DFT results

Co₃CuAl₄ (Pmmm, orthorhombic); MS-PBEl; N(E) within ~0.2 eV of E_F 0.283 states/eV per atom; spin polarisation near the Fermi level 16.11 %; largest on-site spin moment 0.914 Bohr magnetons